{"compound": "Pt4Pd6LiCu", "space_group": "No. 139", "method": "AM05", "remark": "doubtful: it includes the strain energy of another functional's geometry", "energy of mixing from Pt2Pd3Cu and Pt2Pd3Li in the P4/mmm structure [meV/atom]": -8.682}